First-principles data

Task: estimate the HSE06-D3(BJ)//r²SCAN+rVV10 result for the reaction O-W(NtBu)2(NMe2)* + N2H4 → O-W(NtBu)2(NHNH2)* + HNMe2 (co-reactant's ligand exchange; following O-H* + W(NtBu)2(NMe2)2 → O-W(NtBu)2(NMe2)* + HNMe2; the grafted W is bonded to one O of the surface) on α-cristobalite SiO2(101) slab with 4.9 single Si–OH groups per square nanometer of surface (1.63 nm² cell).
Answer: computed initial band gap E_g of the thin slab with its surface states 5.08 eV, ε_HOMO of the starting slab relative to the vacuum level -6.15 eV, lowest unoccupied energy level of the starting slab with respect to vacuum -1.07 eV, computed HOMO–LUMO gap of the thin slab at the TS (including surface states) 4.28 eV, computed thin-slab E_g including surface states after reaction and desorption of any gaseous byproduct 4.93 eV and E_HOMO (slab, vs. vacuum, after reaction, any gas product removed) -6.41 eV